| formula | system | functional | remark | vacancy-mediated migration barrier of substitutional S on Cu sites along [-101], as an S–vacancy pair [eV] | vacancy-mediated migration barrier of substitutional S on Cu sites along [1-21], as an S–vacancy pair [eV] |
|---|---|---|---|---|---|
| S diffusion along the coincidence interface of Cu(111) with Ta-terminated trigonal Ta2N(0001) | 13:9 heterointerface supercell, azimuthal angle 13.9°, misfit strain of -1.2% and -1.2% accommodated in Ta2N | DFT-r2SCAN | this method missed its lab check; an idealized interface | 1.71 | 1.71 |